Compound	Symmetry	Method	Result
Hf2TiSnS8	Cm	PET-MAD-S 1.6+D3(BJ) (machine-learned potential)	shear modulus (Hill average) 23.17 GPa; Young's modulus (Hill average) 57.38 GPa; Poisson's ratio (Hill average) 0.238
GaAl₅PSb₅	Pm	PET-OMat-S (machine-learned potential)	shear modulus (Hill average) 29.77 GPa; Young's modulus (Hill average) 74.87 GPa; highest zone-centre vibration of the computed cell 383.1 cm⁻¹
Na₄MgZnSi₂O₈	P1	MACE-MPA-0 (machine-learned potential)	shear modulus (Hill average) 35.30 GPa; Young's modulus (Hill average) 91.00 GPa; highest zone-centre vibration of the computed cell 894.2 cm⁻¹; energy of mixing from Na2MgSiO4 and Na2ZnSiO4 in the Pc structure 0.569 meV/atom; Poisson's ratio (Hill average) 0.289; longitudinal speed of sound in a polycrystal 6.421 km/s
SnGe₂O₆	C2	SevenNet-l3i5 (machine-learned potential)	shear modulus (Hill average) 16.53 GPa; Young's modulus (Hill average) 41.86 GPa; Poisson's ratio (Hill average) 0.266; longitudinal speed of sound in a polycrystal 3.485 km/s; transverse speed of sound in a polycrystal 1.968 km/s; elastic Debye temperature 261.0 K